Computed values

Task: estimate the r²SCAN+rVV10 result for C₄H₄O₆Pb (P2₁2₁2₁, No. 19).
Answer: incompressibility 38 GPa

Q: What does r²SCAN+U give for TaVO4 (P21/c)?
A: The incompressibility is 227 GPa.

Task: estimate the r²SCAN+rVV10 result for BaS₂Zn (Pnma, No. 62).
Answer: incompressibility 56 GPa

Q: What does r²SCAN give for CrFe₂Pt (P4/mmm, No. 123)?
A: The incompressibility is 176 GPa.

Task: estimate the r²SCAN result for La3BiSn4O14 (R-3m).
Answer: incompressibility 173 GPa

Task: estimate the r²SCAN result for Ni₂Si₂Zr (P4/nmm, No. 129).
Answer: incompressibility 188 GPa

Q: What does r²SCAN give for Cu₅Mg₄Sc (P4/mmm, No. 123)?
A: The incompressibility is 78 GPa.

Task: estimate the r²SCAN result for C₅Hf₆N (C2/m, No. 12).
Answer: incompressibility 253 GPa

Task: estimate the r²SCAN result for F₂LaS₂Y (P4mm, No. 99).
Answer: incompressibility 105 GPa

Task: estimate the r²SCAN+rVV10 result for As₂Sr₂Zn (P6̄m2, No. 187).
Answer: incompressibility 43 GPa

Q: What does r²SCAN give for AlZn₃Zr₄ (P4/mmm, No. 123)?
A: The incompressibility is 109 GPa.

Task: estimate the r²SCAN result for CaLaRu₂Si₄ (Pm, No. 6).
Answer: incompressibility 120 GPa

Q: What does r²SCAN+U give for Ba₂F₁₀Fe₃ (P2₁/c, No. 14)?
A: The incompressibility is 67 GPa.

Q: What does r²SCAN give for Mo₄Nb₂W₃ (P3̄m1, No. 164)?
A: The incompressibility is 267 GPa.

Q: What does r²SCAN give for La₄MnOSe₆ (P6₃mc, No. 186)?
A: The incompressibility is 67 GPa.

Q: What does r²SCAN give for FeGe₂Sc₆ (P6̄2m, No. 189)?
A: The incompressibility is 80 GPa.